Simulation summary

r2SCAN with HSE06's shift run on non-crystalline Ge0.17Se0.83 (remark: a learned potential made the glass; this method failed a lab check: Tauc gap, between like materials) finished: calculated Tauc gap energy ET = 1.74 eV
r2SCAN with HSE06's shift run on non-crystalline SiAlOxNy (Si:Al = 93:7, O:N = 39:61) (remark: a learned potential made the glass) finished: calculated Tauc gap energy ET = 4.83 eV, refractive index at 633 nm = 1.857
r2SCAN run on non-crystalline Ga0.12Si0.25Te0.42Se0.21 (remark: a learned potential made the glass) finished: static dielectric constant = 10.3
r2SCAN with HSE06's shift run on non-crystalline LaSiOxNy (La:Si = 62:38, O:N = 54:46) (remark: a learned potential made the glass) finished: calculated Tauc gap energy ET = 3.46 eV, refractive index at 633 nm = 2.183
r2SCAN with HSE06's shift run on non-crystalline Si0.53Al0.35P0.12O1.885 (remark: a learned potential made the glass) finished: calculated Tauc gap energy ET = 6.70 eV, refractive index at 633 nm = 1.528
r2SCAN+rVV10 run on non-crystalline Sn0.13Ge0.37Te0.29Se0.21 (remark: a learned potential made the glass) finished: volumetric mass density = 5.418 g/cc, tensile modulus = 30.1 GPa, CN_avg = 3.01, average bond distance = 2.684 angstrom, formation energy per atom = -0.0763 eV per atom
r2SCAN run on a-Fe0.6Co0.26P0.14 (remark: a learned potential made the glass) finished: volumetric mass density = 7.572 g/cc, CN_avg = 12.4, average bond distance = 2.556 angstrom, formation energy per atom = -0.0664 eV per atom
r2SCAN run on non-crystalline Si0.64La0.36O1.82 (remark: a learned potential made the glass) finished: formation energy per atom = -3.211 eV per atom